Computed values

low-cristobalite AlPO4 by DFT (LDA) -> relative energy E_rel (reference: P6422 structure) -11.78 meV/atom